the reaction CH2CHCHC* → CHCHCHC* + H* on Ru(0001) by harmonic transition-state theory on r2SCAN+rVV10//rev-vdW-DF2 (remark: the same calculation in rev-vdW-DF2 missed its lab check on barriers) => base-10 logarithm of the forward reaction rate constant in s⁻¹ at 200 °C 11.4, base-10 logarithm of the forward reaction rate constant in s⁻¹ at 300 °C 11.6, base-10 logarithm of the forward reaction rate constant in s⁻¹ at 400 °C 11.8, 300 °C reverse rate constant per site at unit coverages, log10(k/s⁻¹) 5.9
surface reaction MoOCl₄_ads → MoOCl₃_ads + Cl_ads on Mo(110) with 5.3 × 10¹⁴ cm⁻² of preadsorbed NH, simulation cell of 1.12 nm² in the surface plane by harmonic transition-state theory on RPBE//rev-vdW-DF2 (remark: the layer rearranges into a higher form than its reference, and a lower one may exist; a pose with a barely broken bond is lower; an adsorbed state may be short-lived; it may split as it lands; no saddle, as the path falls straight to the products; may be too fast, as any rise to the separated fragments isn't counted) => base-10 logarithm of the forward reaction rate constant in s⁻¹ at 200 °C 12.4, base-10 logarithm of the forward reaction rate constant in s⁻¹ at 300 °C 12.4, base-10 logarithm of the forward reaction rate constant in s⁻¹ at 400 °C 12.4
bond scission in MoF₃* yielding MoF₂* + F* on hexagonal MoSi₂(10-11) terminated by Si atoms by harmonic transition-state theory on rev-vdW-DF2 (remark: this method missed its lab check on barriers; the surface itself rearranges; a bond is so stretched that an adsorbate may be little more than its pieces; the saddle has no imaginary mode on a rigid slab; the barrier may be too low, as DFT didn't follow the whole path; the barrier may be far too high, as the path may not begin at the reactant's lowest pose; the path may not begin at the reactant's pose) => base-10 logarithm of the forward reaction rate constant in s⁻¹ at 200 °C 4.3, base-10 logarithm of the forward reaction rate constant in s⁻¹ at 300 °C 5.7, base-10 logarithm of the forward reaction rate constant in s⁻¹ at 400 °C 6.8
CH₃CH₂OH(ads) → CH₂CH₂OH(ads) + H(ads) on Ir(111) at a F precoverage of 11.6 nm⁻², simulation cell of 1.03 nm² in the surface plane by harmonic transition-state theory on RPBE//rev-vdW-DF2 => base-10 logarithm of the forward reaction rate constant in s⁻¹ at 200 °C 5.4, base-10 logarithm of the forward reaction rate constant in s⁻¹ at 300 °C 6.6, base-10 logarithm of the forward reaction rate constant in s⁻¹ at 400 °C 7.5, 300 °C reverse rate constant per site at unit coverages, log10(k/s⁻¹) 8.2